Calculated properties

compound	symmetry	system	method	remark	result
HfZrTiTe6	P3m1, trigonal	substitutional Bi on the Hf site, sublattice concentration 1/4	rev-vdW-DF2	doubtful: it includes the strain energy of another functional's geometry	ΔE_sub 2.98 eV
beta-Y2Si2O7	-	substitutional Mo on the Y site, sublattice concentration 1/6	DFT-r2SCAN	-	M_tot per cell 3 μ_B